Simulation summary

A neutral Hf vacancy in HfZrCS (P63mc) (32-atom cell) was studied in DFT-r2SCAN, where its mean outward shift of the defect site's first shell of neighbours equals 0.128 Å and its largest shift of a host atom equals 0.128 Å.

A neutral As vacancy (site 2 of 4) in monoclinic cobalt palladium arsenide CoPdAs₆ (C2/m, #12) (32-atom cell) was studied in DFT-r2SCAN, where its mean outward shift of the defect site's first shell of neighbours equals -0.031 Å and its largest shift of a host atom equals 0.267 Å.

Within DFT-r2SCAN, neutral antisite W on the Nb sublattice in tetragonal NbWGeSi₃ (P4mm, #99) (24-atom cell) is found to have a mean outward shift of the defect site's first shell of neighbours of -0.022 Å and a largest shift of a host atom of 0.029 Å.

A neutral Zn-on-Y antisite (8-fold site) in Y4FeZn3 (P4/mmm) (32-atom cell) was studied in DFT-r2SCAN, where its mean outward shift of the defect site's first shell of neighbours equals -0.301 Å and its largest shift of a host atom equals 0.345 Å.

Within DFT-r2SCAN, a neutral Pt vacancy in Pt2CuAl (I4/mmm) (32-atom cell) is found to have a mean outward shift of the defect site's first shell of neighbours of -0.052 Å and a largest shift of a host atom of 0.096 Å.

Within DFT-r2SCAN, neutral antisite Mg on the Bi sublattice in rhombohedral Mg₂Pd₄AuBi intermetallic (R-3m, #166) (32-atom cell) is found to have a mean outward shift of the defect site's first shell of neighbours of -0.110 Å and a largest shift of a host atom of 0.117 Å.

A neutral Te vacancy in rhombohedral MnNiSTe (R3m, #160) (28-atom cell) was studied in r²SCAN+rVV10 (remark: doubtful), where its mean outward shift of the defect site's first shell of neighbours equals -0.693 Å and its largest shift of a host atom equals 0.759 Å.

Within DFT-r2SCAN, a neutral Cu vacancy in hexagonal Nb₂Cu₃Al intermetallic (P6₃/mmc, #194) (36-atom cell) is found to have a mean outward shift of the defect site's first shell of neighbours of -0.014 Å and a largest shift of a host atom of 0.116 Å.

Within r²SCAN+rVV10, a neutral Te vacancy (site 3 of 4) in triclinic Mo₃VSe₄Te₄ (P1, #1) (24-atom cell) is found to have a mean outward shift of the defect site's first shell of neighbours of -0.073 Å and a largest shift of a host atom of 0.108 Å.

A neutral vanadium vacancy (site 4 of 8) in monoclinic vanadium iridium cobalt silicide V₂IrCoSi₂ (Pm, #6) (48-atom cell) was studied in DFT-r2SCAN, where its mean outward shift of the defect site's first shell of neighbours equals 0.002 Å and its largest shift of a host atom equals 0.102 Å.

Within r²SCAN+D3(BJ), a neutral S vacancy (site 1 of 3) in Pt4S3Te5 (P3m1) (36-atom cell) is found to have a mean outward shift of the defect site's first shell of neighbours of 0.056 Å and a largest shift of a host atom of 0.134 Å.

Within DFT-PBEsol, a neutral Cu vacancy in orthorhombic Ni₃Cu intermetallic (Cmmm, #65) (32-atom cell) is found to have a mean outward shift of the defect site's first shell of neighbours of -0.040 Å and a largest shift of a host atom of 0.057 Å.

Within DFT-r2SCAN, a neutral Mg vacancy in tetragonal MgScHfFe intermetallic (P4mm, #99) (32-atom cell) is found to have a mean outward shift of the defect site's first shell of neighbours of -0.009 Å and a largest shift of a host atom of 0.104 Å.

A neutral Ir-on-Yb antisite in YbIr2 (Fd-3m) (24-atom cell) was studied in DFT-r2SCAN, where its mean outward shift of the defect site's first shell of neighbours equals -0.078 Å and its largest shift of a host atom equals 0.199 Å.

Within DFT-r2SCAN, a neutral S vacancy in tetragonal strontium scandium bismuth sulfide Sr₂Sc₂Bi₂S (I4/mmm, #139) (35-atom cell) is found to have a mean outward shift of the defect site's first shell of neighbours of -0.147 Å and a largest shift of a host atom of 0.148 Å.

Within DFT-r2SCAN, neutral antisite Au on the Pd sublattice in tetragonal PdAuIn₄ intermetallic (P4/mmm, #123) (24-atom cell) is found to have a mean outward shift of the defect site's first shell of neighbours of 0.060 Å and a largest shift of a host atom of 0.060 Å.

Neutral antisite Sn on the Si sublattice (next to 1 Ge and 3 Sn) in monoclinic Sn₃Ge₅Si₄ (Cm, #8) (36-atom cell) was studied in DFT-r2SCAN, where its mean outward shift of the defect site's first shell of neighbours equals 0.161 Å and its largest shift of a host atom equals 0.182 Å.

A neutral O vacancy (next to 5 Mg and 1 Zn) in Mg6CdZnO8 (Cmmm) (32-atom cell) was studied in DFT-r2SCAN, where its mean outward shift of the defect site's first shell of neighbours equals -0.039 Å and its largest shift of a host atom equals 0.568 Å.

Within DFT-r2SCAN, a neutral N vacancy (next to 1 In and 5 Y) in tetragonal yttrium scandium indium nitride YScInN₃ (P4/nmm, #129) (48-atom cell) is found to have a mean outward shift of the defect site's first shell of neighbours of 0.040 Å and a largest shift of a host atom of 0.150 Å.

Within DFT-r2SCAN, a neutral Ti vacancy (site 3 of 3) in orthorhombic tungsten titanium silicide W₃Ti₅Si₈ (Pmm2, #25) (32-atom cell) is found to have a mean outward shift of the defect site's first shell of neighbours of -0.081 Å and a largest shift of a host atom of 0.184 Å.

Within DFT-r2SCAN, a neutral Ti-on-Ru antisite (site 2 of 2) in Ti8Ru3Pd (P4/mmm) (48-atom cell) is found to have a mean outward shift of the defect site's first shell of neighbours of 0.048 Å and a largest shift of a host atom of 0.087 Å.

Within DFT-r2SCAN, neutral antisite Y on the Au sublattice in cubic YAuAgAl intermetallic (F-43m, #216) (32-atom cell) is found to have a mean outward shift of the defect site's first shell of neighbours of 0.131 Å and a largest shift of a host atom of 0.161 Å.

Within DFT-r2SCAN, neutral antisite Sn on the Ti sublattice in tetragonal TiRh₂Sn intermetallic (I4/mmm, #139) (32-atom cell) is found to have a mean outward shift of the defect site's first shell of neighbours of 0.038 Å and a largest shift of a host atom of 0.052 Å.

Within DFT-r2SCAN, a neutral Y vacancy (site 2 of 3) in Y5S6 (C2/m) (33-atom cell) is found to have a mean outward shift of the defect site's first shell of neighbours of 0.054 Å and a largest shift of a host atom of 0.096 Å.